Task: estimate the r2SCAN meta-GGA result for CaGeF6 (R-3).
Answer: bulk modulus K 12 GPa